{"formula": "HgNbS2", "sg": "Pmc21, No. 26", "xc": "r2SCAN+rVV10", "minimum plasma energy over polarizations [eV]": 1.13, "solar-weighted absorptance of a planar surface [%]": 61, "−Re(ε)/Im(ε) at a wavelength of 633 nm": 0.00, "R at 633 nm [%]": 21}
{"formula": "MgPtGe", "sg": "Pnma, No. 62", "xc": "DFT (r2SCAN)", "ρ_calc [g/cm^3]": 8.73, "cohesive energy E_c [eV atom⁻¹]": 4.38, "DOS at E_F [per eV per atom]": 0.348}
{"formula": "Rb2PoO3", "sg": "P-3, No. 147", "xc": "DFT (r2SCAN)", "total magnetic moment per atom [μ_B/atom]": 0.00}
{"formula": "Rb2NaGaSb2", "sg": "Ibam, No. 72", "xc": "r2SCAN+rVV10", "average volume per atom [Å^3/atom]": 34.1}
{"formula": "RbHgS", "sg": "I4/mmm, No. 139", "xc": "DFT (r2SCAN)", "formation energy [eV atom⁻¹]": -0.78}
{"formula": "Ge3(BO3)N3", "sg": "P63/m", "xc": "DFT (r2SCAN)", "energy relative to competing phases [meV/atom]": 39}
{"formula": "wurtzite boron phosphide", "xc": "hybrid DFT (HSE06)", "calculated bandgap [eV]": 1.68, "experimental value": "BP (adamantine, F-43m): band gap = 2.0 eV (300 K)"}
{"formula": "Zr3CdN", "sg": "Pm-3m, No. 221", "xc": "linear response in PBEsol", "electron-phonon coupling constant λ": 0.40}